DFT results

compound; space group; case; method; remark; result
Nb-Al compound NbAl7; P2/m; -; DFT (r2SCAN); doubtful; density of states within about 0.2 eV of the Fermi level 0.468 states/eV per atom
Rh-Ag-Li compound Rh4AgLi; Pmmm; applied [010]–[001] shear of +1.2%; revTPSS; -; density of states within about 0.2 eV of the Fermi level 1.147 states/eV per atom
Hg2CuTi-type AlCoTi2; -; -; DFT (r2SCAN); doubtful; "density of states within about 0.2 eV of the Fermi level 0.738 states/eV per atom; mean Fermi velocity 1.754 10⁵ m/s; spin polarisation near the Fermi level 93.01 %; largest spin moment on one atom 1.384 μB"
tantalum tungsten vanadium phosphide (TaW2VP4); C2; -; MS-B86bl; -; density of states within about 0.2 eV of the Fermi level 0.459 states/eV per atom
ThCr2Si2-type Co2SrSi2; -; -; SOGGA; -; density of states within about 0.2 eV of the Fermi level 0.454 states/eV per atom
chromium nitride (Cr4N); Cmmm; -; mBEEF; -; density of states within about 0.2 eV of the Fermi level 1.109 states/eV per atom
Zr-Rh-Pd-Au compound ZrRhPdAu; Pmmm; -; DFT (PBEsol); -; "density of states within about 0.2 eV of the Fermi level 0.186 states/eV per atom; mean Fermi velocity 3.706 10⁵ m/s"
TiNb3Mo2C3; P3m1; -; optPBE-vdW; -; density of states within about 0.2 eV of the Fermi level 0.547 states/eV per atom
Si2Se3; R-3m; cell parameters taken from Ge2Se3; r2SCAN+rVV10; -; density of states within about 0.2 eV of the Fermi level 0.252 states/eV per atom
Mo-Al compound Mo4Al; I4/m; -; DFT (r2SCAN); -; "density of states within about 0.2 eV of the Fermi level 0.530 states/eV per atom; Drude plasma energy (mean over directions) 4.009 eV; Drude plasma energy (in the basal plane) 3.913 eV; Drude plasma energy (along c) 4.195 eV; resistivity times mean free path, ρλ (mean over directions) 13.47 10⁻¹⁶ Ω m²; resistivity times mean free path, ρλ (in the basal plane) 13.57 10⁻¹⁶ Ω m²"
eta-Sn4Au; Ccce; [100] axis strained uniaxially by +1.5%; DFT (r2SCAN); -; "density of states within about 0.2 eV of the Fermi level 0.414 states/eV per atom; uniaxial stress, positive in tension 0.779 GPa"
Ag-Au-In compound AgAuIn4; P4/mmm; cell parameters taken from NiAuIn4; hybrid DFT (HSE06); -; density of states within about 0.2 eV of the Fermi level 0.310 states/eV per atom